intermediate in the gas-phase formation of AlH2(C2H5) and BH2CH2CH3 from AlH(C2H5)2 and BH3 via ligand exchange, singlet, with both the old and the new bonds by r²SCAN-D4//ωB97X-D3(BJ) (remark: not checked against measurements) => enthalpy at 298 K relative to the separated reactants -161.2 kJ/mol
product complex for the gas-phase ligand-exchange reaction Pt(CH2CHCH2)2 + GeH4 → PtH(CH2CHCH2) + GeH3CH2CHCH2, singlet by ωB97X-D3(BJ) => entropy at 298 K and 1 bar relative to the separated reactants -135.2 J/(mol K), total Hirshfeld charge on the first reactant's atoms 0.05 e
single-layer NbOI2-type NbOFCl with F up and Cl down, relaxed from a polar start by r²SCAN+rVV10 (remark: another form is lower than the polar one) => lattice constant along the metal-oxygen chain axis 3.837 Å, lattice constant along the halogen-bridged axis 6.336 Å, metal dimerization (long minus short metal-metal distance across the halogen bridges) 0.696 Å
one excess La atom in hydrogenated a-SiN at 20 at.% H, charge +1, mean over cells by r²SCAN (remark: the glass is a bond-switching model) => strain energy of the glass (at the transition state of migration) 6.55 eV
Mg/Ta-substituted BaZrO3 in the perovskite structure (1 Zr-site Mg and 2 Zr-site Ta per 8 f.u.), lowest arrangement found, stress-free, space group P4/m, pseudocubic axes a ≤ b ≤ c by LDA (remark: the same calculation in r2SCAN+rVV10 missed its lab check) => soft-mode frequency along a 79 cm-1, soft-mode frequency along b 79 cm-1, soft-mode frequency along c 119 cm-1, soft-mode share of the ionic permittivity along a 0.14, soft-mode share of the ionic permittivity along b 0.14, soft-mode share of the ionic permittivity along c 0.30
gas-phase ligand exchange Sn(N(CH3)2)4 + AlCl3 → Sn(N(CH3)2)3Cl + Al(N(CH3)2)Cl2 by PW6B95-D3(BJ)//ωB97X-D3(BJ) (remark: not checked against measurements) => reaction enthalpy at 298 K -49.7 kJ/mol
Re6 cluster on Ag(111), unreacted with the surface by RPBE (remark: the same calculation in r2SCAN+rVV10 missed its lab check) => energy of the heaped or upright form less the flat-lying form -1.91 eV
reaction AlH(CH3)2Cl(a) + Cu(a) → AlH(CH3)Cl(a) + Cu(CH3)(a) on Al/Cu-terminated (101) θ-CuAl2 by harmonic transition-state theory on rev-vdW-DF2 (remark: this method missed its lab check on barriers; the saddle is only one stage's, and another may be higher; the barrier may be far too high, as the path may not begin at the reactant's lowest pose; DFT didn't follow the whole path) => log10 of the backward rate constant in s⁻¹ (300 °C, per site at unit coverages) 6.9